First-principles data

Crystal	Symmetry	System	Theory	DOS near EF (about ±0.4 eV) [states/eV per atom]	Degree of spin polarisation around EF [%]	Maximum site-projected spin moment [μ_B]	Total energy per atom referenced to zero strain [meV atom⁻¹]	Direction-averaged in-plane stress σip (positive for tension) [GPa]
O8Ti2VW	#12	+1% biaxial strain parallel to (010), zero out-of-plane strain	DFT-PBE	0.467	52.49	1.797	2.677	4.302